Co5Ru (P-62m, no. 189) / MACE-MPA-0 (machine-learned potential) / shear modulus (Hill average) 99.73 GPa / Young's modulus (Hill average) 257.6 GPa / elastic constant C11 349.4 GPa / elastic constant C12 149.2 GPa / elastic constant C13 115.9 GPa / elastic constant C33 392.3 GPa
In5AlSb6 (Pm) / PET-MAD-S 1.6 (machine-learned potential) / bulk modulus 44 GPa
Y6Mg2N (Fm-3m, no. 225), ε_biax = -0.8% in the (001) plane / r²SCAN+SOC / calculated band gap 0.00 eV
NbAu2 (Fd-3m) / DFT-PBEsol / Poisson's ratio (Hill average) 0.413 / longitudinal speed of sound in a polycrystal 3.944 km/s / transverse speed of sound in a polycrystal 1.518 km/s / elastic Debye temperature 196.9 K
BaSrTl4Te4 (P2/m) / DFT-HSE06 / mean electron mass 0.40 m_e
GaAlS3 (Pmm2, no. 25) / DFT-PBEsol / hole mass (harmonic mean over directions) 0.956 m_e
Sr2MgH6 (P-3m1), +1% uniaxial strain along [11-20] / DFT-HSE06 (remark: doubtful) / hole mass (harmonic mean over directions) 0.522 m_e
Hg3SnS4 (P-43m, no. 215), +2% biaxial (001) strain at constant perpendicular cell length / DFT (LDA) / calculated band gap 0.33 eV